Calculations on a neutral missing aluminum atom (site 1 of 2) in Mo12IrNiAl2 (Pmm2, #25) (relative to the pure elements, supercell of 32 atoms) with r2SCAN yield a formation enthalpy of 3.98 eV.
With r²SCAN+SOC, we obtain for a neutral missing zirconium atom (site 3 of 4) in HfZr5N3 (Cmmm, #65) (relative to the pure elements, supercell of 36 atoms) (remark: doubtful: it includes the strain energy of another functional's geometry) a formation enthalpy of 4.09 eV.
With r²SCAN+D3(BJ), we obtain for a neutral missing carbon atom in Zr5TaC2N4 (P-6m2, #187) (relative to the pure elements, supercell of 48 atoms) a formation enthalpy of 1.72 eV.
With MACE-MPA-0 (machine-learned potential), we obtain for a neutral missing rubidium atom (7-fold site) in Rb2FeI4 (P2_1, #4) (relative to the pure elements, supercell of 28 atoms) a formation enthalpy of 2.13 eV.
Calculations on a neutral Zn vacancy (site 3 of 4) in MgHgZn4S6 (P3m1) (36-atom cell, from the pure elements) with PBEsol yield a formation enthalpy of 4.02 eV.
With optB86b-vdW, we obtain for a neutral missing indium atom (next to 3 As and 1 Sb) in ordered In0.75Al0.25As0.75Sb0.25 (Pmm2, #25) (relative to the pure elements, supercell of 32 atoms) (remark: doubtful: it includes the strain energy of another functional's geometry) a formation enthalpy of 2.66 eV.
With SCAN+rVV10, we obtain for a neutral missing tin atom (4-fold site) in Sr2Rh4Sn3Sb (P-4m2, #115) (relative to the pure elements, supercell of 30 atoms) (remark: doubtful: it includes the strain energy of another functional's geometry) a formation enthalpy of 2.10 eV.
Calculations on a neutral Ag vacancy in Au4Ag4Sn (I4/mmm) (27-atom cell, from the pure elements) with PET-OMAD-S (machine-learned potential) yield a formation enthalpy of 0.67 eV.
With HSE06, we obtain for neutral antisite germanium on the silver sublattice in BaMg2AgGe (I4mm, #107) (relative to the pure elements, supercell of 25 atoms) (remark: doubtful: it includes the strain energy of another functional's geometry) a formation enthalpy of -0.77 eV.
Calculations on a neutral Cu-on-Ga antisite (3-fold site) in La2Cu3Ga6 (P31m) (33-atom cell, from the pure elements) with r2SCAN yield a formation enthalpy of 1.01 eV.
Calculations on a neutral Ni-on-As antisite in NiZnAs (F-43m) (24-atom cell, from the pure elements) with r2SCAN yield a formation enthalpy of 1.70 eV.
With HSE06, we obtain for a neutral zinc interstitial in ordered ZnSe0.25Te0.75 (P3m1, #156) (relative to the pure elements, supercell of 32 atoms) (remark: doubtful: it includes the strain energy of another functional's geometry) a formation enthalpy of 2.23 eV.